SOGGA gives tetragonal Sr2HfNbSe6 [P4/mmm, #123] a reflectance at 589 nm of 37.34 %, a refractive index at 589 nm of 2.247, an extinction coefficient at 589 nm of 1.950, a refractive index at 193 nm of 1.831 and an extinction coefficient at 193 nm of 1.641.

SevenNet-l3i5 (machine-learned potential) predicts that tetragonal IrNi8 [I4/mmm, #139] has a bulk modulus of 238 GPa.